Simulation summary

Co(CH3)Cl adsorbed on Co(0001); rev-vdW-DF2; shortest Co(adsorbate)–Co(surface) bond length 2.23 angstrom; minimum adsorbate–surface C–Co distance 2.21 angstrom; minimum adsorbate–surface Cl–Co distance 2.33 angstrom; internal Co-C bond length of the adsorbate 1.95 angstrom; r_max(C–H), adsorbate-internal bonds 1.14 angstrom; internal Co-Cl bond length of the adsorbate 2.20 angstrom